We ran r2SCAN+rVV10 on AlCuIBr3 in P1 and found that its ⟨V_Bader⟩(Cu) is 16.1 Å3, its ⟨V_Bader⟩(Al) is 5.8 Å3, its ⟨V_Bader⟩(I) is 45.4 Å3 and its ⟨V_Bader⟩(Br) is 37.5 Å3. When Hf2CrMg3N6 in C2/m is calculated with r2SCAN, the ⟨V_Bader⟩(Mg) is 4.8 Å3, the ⟨V_Bader⟩(Cr) is 7.9 Å3, the ⟨V_Bader⟩(Hf) is 10.0 Å3 and the ⟨V_Bader⟩(N) is 14.2 Å3. We ran r2SCAN on HfZrC2 in R-3m and found that its ⟨V_Bader⟩(Hf) is 11.2 Å3, its ⟨V_Bader⟩(Zr) is 11.4 Å3 and its ⟨V_Bader⟩(C) is 14.3 Å3. When OsF7 in P-1 is calculated with r2SCAN+rVV10, the ⟨V_Bader⟩(Os) is 8.3 Å3 and the ⟨V_Bader⟩(F) is 13.4 Å3. When In3Tl5Se8 in P-42m is calculated with r2SCAN+rVV10, the ⟨V_Bader⟩(Tl) is 27.0 Å3, the ⟨V_Bader⟩(In) is 19.4 Å3 and the ⟨V_Bader⟩(Se) is 31.8 Å3. When Zr10CrSb5 in I422 is calculated with r2SCAN, the ⟨V_Bader⟩(Zr) is 18.0 Å3, the ⟨V_Bader⟩(Cr) is 19.7 Å3 and the ⟨V_Bader⟩(Sb) is 30.2 Å3. When MgVF5 in P21/c is calculated with r2SCAN+U, the ⟨V_Bader⟩(Mg) is 4.7 Å3, the ⟨V_Bader⟩(V) is 7.9 Å3 and the ⟨V_Bader⟩(F) is 14.4 Å3. We ran r2SCAN+U on Ruddlesden-Popper Ni2K3F7 and found that its ⟨V_Bader⟩(K) is 18.2 Å3, its ⟨V_Bader⟩(Ni) is 8.5 Å3 and its ⟨V_Bader⟩(F) is 13.9 Å3. When YFeNiP2 in I-4m2 is calculated with r2SCAN, the ⟨V_Bader⟩(Y) is 13.9 Å3, the ⟨V_Bader⟩(Fe) is 11.3 Å3, the ⟨V_Bader⟩(Ni) is 11.6 Å3 and the ⟨V_Bader⟩(P) is 16.8 Å3. We ran r2SCAN+U on Zn5MnO10B2 in Pmc21 and found that its ⟨V_Bader⟩(Zn) is 8.6 Å3, its ⟨V_Bader⟩(Mn) is 7.4 Å3, its ⟨V_Bader⟩(B) is 1.6 Å3 and its ⟨V_Bader⟩(O) is 12.1 Å3. When Ga6Cu4La in P-6m2 is calculated with r2SCAN, the ⟨V_Bader⟩(La) is 22.0 Å3, the ⟨V_Bader⟩(Cu) is 14.5 Å3 and the ⟨V_Bader⟩(Ga) is 16.0 Å3. When Mn2Li6O7 in P-1 is calculated with r2SCAN+U, the ⟨V_Bader⟩(Li) is 3.0 Å3, the ⟨V_Bader⟩(Mn) is 6.6 Å3 and the ⟨V_Bader⟩(O) is 14.0 Å3. When Ga3Rh4Ca2Ge in P-4m2 is calculated with r2SCAN, the ⟨V_Bader⟩(Ca) is 13.5 Å3, the ⟨V_Bader⟩(Rh) is 22.3 Å3, the ⟨V_Bader⟩(Ga) is 15.5 Å3 and the ⟨V_Bader⟩(Ge) is 17.9 Å3. When In2KRbTe4 in I422 is calculated with r2SCAN+rVV10, the ⟨V_Bader⟩(Rb) is 27.0 Å3, the ⟨V_Bader⟩(K) is 22.1 Å3, the ⟨V_Bader⟩(In) is 23.0 Å3 and the ⟨V_Bader⟩(Te) is 46.1 Å3. We ran r2SCAN on V4CP2N in P-3m1 and found that its ⟨V_Bader⟩(V) is 8.3 Å3, its ⟨V_Bader⟩(C) is 10.9 Å3, its ⟨V_Bader⟩(P) is 16.8 Å3 and its ⟨V_Bader⟩(N) is 10.1 Å3. We ran r2SCAN on PdIrZr4 in P4/mcc and found that its ⟨V_Bader⟩(Zr) is 18.3 Å3, its ⟨V_Bader⟩(Ir) is 25.0 Å3 and its ⟨V_Bader⟩(Pd) is 23.3 Å3. We ran r2SCAN on SnZrAgS4 in Imma and found that its ⟨V_Bader⟩(Ag) is 22.7 Å3, its ⟨V_Bader⟩(Zr) is 12.9 Å3, its ⟨V_Bader⟩(Sn) is 17.2 Å3 and its ⟨V_Bader⟩(S) is 27.1 Å3. When Ga6Zn5Mg in P2/m is calculated with r2SCAN, the ⟨V_Bader⟩(Mg) is 6.0 Å3, the ⟨V_Bader⟩(Zn) is 15.6 Å3 and the ⟨V_Bader⟩(Ga) is 18.5 Å3. When Rb2TlTeS in P21/m is calculated with r2SCAN+rVV10, the ⟨V_Bader⟩(Rb) is 29.1 Å3, the ⟨V_Bader⟩(Tl) is 30.0 Å3, the ⟨V_Bader⟩(Te) is 51.3 Å3 and the ⟨V_Bader⟩(S) is 39.6 Å3. We ran r2SCAN on Al3FeHf2 in R-3m and found that its ⟨V_Bader⟩(Hf) is 16.5 Å3, its ⟨V_Bader⟩(Fe) is 20.3 Å3 and its ⟨V_Bader⟩(Al) is 15.2 Å3. When ScPd2Cu in Fm-3m is calculated with r2SCAN, the ⟨V_Bader⟩(Sc) is 9.8 Å3, the ⟨V_Bader⟩(Pd) is 19.0 Å3 and the ⟨V_Bader⟩(Cu) is 13.1 Å3. We ran r2SCAN on Hf2TiFe3 in P4/mmm and found that its ⟨V_Bader⟩(Hf) is 13.4 Å3, its ⟨V_Bader⟩(Ti) is 10.1 Å3 and its ⟨V_Bader⟩(Fe) is 16.7 Å3. We ran r2SCAN+rVV10 on C12H6F2N2O2 in P-1 and found that its ⟨V_Bader⟩(C) is 9.3 Å3, its ⟨V_Bader⟩(H) is 5.7 Å3, its ⟨V_Bader⟩(O) is 14.1 Å3, its ⟨V_Bader⟩(N) is 17.6 Å3 and its ⟨V_Bader⟩(F) is 15.3 Å3. We ran r2SCAN on AuNdGe in P63mc and found that its ⟨V_Bader⟩(Nd) is 19.9 Å3, its ⟨V_Bader⟩(Au) is 26.1 Å3 and its ⟨V_Bader⟩(Ge) is 22.1 Å3. We ran r2SCAN on Sn4Pd15Ti in P4/mmm and found that its ⟨V_Bader⟩(Ti) is 9.6 Å3, its ⟨V_Bader⟩(Pd) is 16.2 Å3 and its ⟨V_Bader⟩(Sn) is 15.5 Å3. When C2H3N3O5SZn2 in Pnma is calculated with r2SCAN+rVV10, the ⟨V_Bader⟩(Zn) is 9.5 Å3, the ⟨V_Bader⟩(C) is 8.9 Å3, the ⟨V_Bader⟩(O) is 15.4 Å3, the ⟨V_Bader⟩(N) is 12.1 Å3, the ⟨V_Bader⟩(H) is 4.5 Å3 and the ⟨V_Bader⟩(S) is 3.5 Å3. When MgZn2S3 in Cmc21 is calculated with r2SCAN, the ⟨V_Bader⟩(Mg) is 6.3 Å3, the ⟨V_Bader⟩(Zn) is 13.2 Å3 and the ⟨V_Bader⟩(S) is 30.3 Å3. We ran r2SCAN on Ga3EuLaO7 in Cmm2 and found that its ⟨V_Bader⟩(La) is 19.0 Å3, its ⟨V_Bader⟩(Eu) is 18.8 Å3, its ⟨V_Bader⟩(Ga) is 9.0 Å3 and its ⟨V_Bader⟩(O) is 15.3 Å3. We ran r2SCAN+rVV10 on BaMgCdCl6 in P-31c and found that its ⟨V_Bader⟩(Ba) is 28.1 Å3, its ⟨V_Bader⟩(Mg) is 5.5 Å3, its ⟨V_Bader⟩(Cd) is 15.7 Å3 and its ⟨V_Bader⟩(Cl) is 33.1 Å3. When Rb2Sn2O3 in R-3m is calculated with r2SCAN, the ⟨V_Bader⟩(Rb) is 26.8 Å3, the ⟨V_Bader⟩(Sn) is 29.5 Å3 and the ⟨V_Bader⟩(O) is 16.9 Å3. We ran r2SCAN on Y6Ni2Ge in Immm and found that its ⟨V_Bader⟩(Y) is 21.5 Å3, its ⟨V_Bader⟩(Ni) is 27.2 Å3 and its ⟨V_Bader⟩(Ge) is 39.5 Å3. When InLa3O6 in Cmc21 is calculated with r2SCAN, the ⟨V_Bader⟩(La) is 18.8 Å3, the ⟨V_Bader⟩(In) is 15.8 Å3 and the ⟨V_Bader⟩(O) is 15.4 Å3.